Computed values

clean monoclinic HfO₂(001) surface, surface Hf atom (bonded to 4 O, and to N of the adsorbate; 1.0 Å below the adsorbate-free surface's top heavy atom) beside reacted SiH(NMe2)3 (split into C4H13N2Si (on Hf and O) and C2H6N (on Hf)), adsorbed at an areal density of 0.95/nm² by HSE06 ΔSCF on r2SCAN+rVV10 geometries (remark: its lab check passed, but had no case like this; the surface is metastable, as it has a lower form; its calibration, in a metal, may not carry over; other products may be lower; less sure for a transition metal in a compound) => Hf 4f7/2 BE (vs. E_vac of the adsorbate-free surface, one-point calibration to experiment) 21.88 eV